First-principles data

compound & case & theory & remark & result \\
\hline
ZrO$_2$($\bar{1}$11) (monoclinic, fluorinated surface, 18.0 F/nm²) & ligand transfer F* + SiCl2(CH3)2 → Cl* + SiFCl(CH3)2, which hands Cl to a top Zr atom (originally bonded to 5 F and 3 O), 1.33 nm² cell & r2SCAN+rVV10 & the starting site has a lower form; the surface is metastable, as it has a lower form & Bader charge on the reacting Zr atom in the transition state 2.75 e; Bader charge on the reacting F atom in the transition state -0.83 e; Bader charge on the reacting Si atom in the transition state 2.95 e; Bader charge on the reacting Cl atom in the transition state -0.62 e \\
clean W(110) & reaction Zr(NMe2)4 → Zr(NMe2)3* + NMe2* (Zr(NMe2)4 = tetrakis(dimethylamido)zirconium) at a full inhibitor layer of bis(dimethylamino)dimethylsilane (bound by SiMe2(NMe2)2 → SiC4H12N* + C2H6N*; 1.3 per nm²), 1.48 nm² cell & r2SCAN+rVV10 & the inhibitors move aside, over an unknown barrier & Bader charge on the reacting Zr atom in the transition state 2.33 e; Bader charge on the reacting N atom in the transition state -1.19 e \\